Compound, Case, Functional, Remark, Hirshfeld moment of Mo [μB], Net spin moment [μB]
one Mo atom on free-standing graphene with a divacancy rebuilt as three pentagons and three heptagons, at the transition state for passing through, r2SCAN+rVV10, the spin state depends on the k-mesh; the saddle is unconfirmed, 1.20, 2